r²SCAN run on Na2RuF6 (space group P-31m), neutral fluorine vacancy (VF), 27-atom supercell finished: greatest distance moved by any host atom = 0.252 Å
r²SCAN run on (100) Y2ZrAs3 surface (space group I4/mmm), film thickness 8.0 Å finished: calculated Eg = 0.00 eV
PBEsol run on (100) MnFe2B surface (space group I-4), film thickness 8.3 Å (remark: doubtful) finished: near-Fermi-level density of states (DOS, window half-width ≈ 0.2 eV) = 1.090 states/eV per atom, spin polarization P close to the Fermi level = -7.37 %, largest local magnetic moment (spin contribution) = 2.372 Bohr magnetons
r²SCAN run on Ta2WGe6 (space group C222), gallium substitutional on germanium (GaGe) (next to 5 Ge, 2 Ta and 3 W), site fraction 1/24 finished: near-Fermi-level density of states (DOS, window half-width ≈ 0.4 eV) = 0.295 states/eV per atom
B3LYP run on Cs2RbScAt6 (space group Fm-3m) finished: calculated maximum gap around the Fermi energy = 3.414 eV, calculated energy gap between occupied and unoccupied states = 3.414 eV
r²SCAN run on (100) TiNi5Cu2 surface (space group I4/mmm), film thickness 5.4 Å finished: calculated Eg = 0.00 eV
HSE12 run on RhPoBr (space group C2/m), nanosheet, 1L finished: calculated Eg = 2.45 eV
HSE06 run on YIrSn (space group Pnma) (remark: doubtful: it includes the strain energy of another functional's geometry) finished: heat of formation = -0.98 eV/atom